DFT results

Compound  Symmetry  Method  Shear modulus [GPa]  Young's modulus [GPa]
orthorhombic Na₂AuBi  Cmcm  r²SCAN  13  34
tetragonal TaVW  I4mm  r²SCAN  46.1  130
cubic Sr₂Ge  Fm3̄m  r2SCAN+rVV10  20  49
hexagonal ScCuGe  P6̄2m  r²SCAN  75  185
emplectite (BiCuS₂)  -  r²SCAN  26  67
K4Re2OCl10  I4/mmm  r²SCAN  10  24
rhombohedral MgMnS₂  R3̄m  r²SCAN  51  126
Ti2WB6  P6/mmm  r²SCAN  245.6  575